First-principles data

| Compound | Case | Functional | Remark | Result |
|---|---|---|---|---|
| substrate-free Hf0.5Zr0.5O2 film 6 cation layers thick, cut parallel to the (001) plane of the monoclinic P21/c crystal | planes alternating Hf and Zr, 2×1 in-plane supercell, unpassivated, 1 Ba substituting Hf plus 1 O vacancy per 53 Å² surface cell, dopants in the second cation layer from the lower-vacuum-level face of the undoped film | LDA on r²SCAN+rVV10 geometries | not checked against measurements | solution energy per Ba from rock-salt (B1) BaO, precipitating monoclinic HfO2 0.147 eV per Ba; change in vacuum level difference upon doping (initially higher-E_vac face minus initially lower-E_vac face) 0.34 eV |
| unsupported (001) nanosheet comprising 6 cationic layers of orthorhombic Pca21-ZrO2 | c as the polar axis, per 1×2 cell of area 53 Å²: 1 Ba replacing Zr in the innermost layers, 1 O missing, negative surface decorated with 2 H⁺ and positive surface with as many OH⁻ | PBEsol on r²SCAN+rVV10 geometries | not checked against measurements | solution energy per Ba from rock-salt (B1) BaO, precipitating monoclinic ZrO2 0.205 eV per Ba |